Calculated properties

1. L12 Pt3Sn in Pm-3m, -1% biaxial strain in the (001) plane: r2SCAN N(E) within ~0.2 eV of EF 0.282 states/eV per atom, mean magnitude of the group velocity on the Fermi surface 3.312 10⁵ m/s, total energy per atom referenced to zero strain 2.549 meV per atom, mean in-plane stress (negative in compression) -2.601 GPa
2. Ag2MnSbS4 in I-42m: LDA magnetic moment per atom 0.51 μ_B/atom
3. MoPd2 in Immm: r2SCAN N(E) within ~0.2 eV of EF 0.655 states/eV per atom, mean magnitude of the group velocity on the Fermi surface 4.759 10⁵ m/s
4. Er3InO in Pm-3m: PBEsol heat of formation -1.59 eV per atom